We ran r2SCAN meta-GGA on Eu₃B₂O₆ (space group #15) and found that its specific heat c_v at 298 K is 0.338 J g⁻¹ K⁻¹.

When tetragonal thallium indium ditelluride (space group #140) is calculated with HSE06 + spin-orbit coupling, the intrinsic σ/τ at 600 K is 0.0019 ×10¹⁸ per Ω m s and the intrinsic σ/τ at 900 K is 0.050 ×10¹⁸ per Ω m s.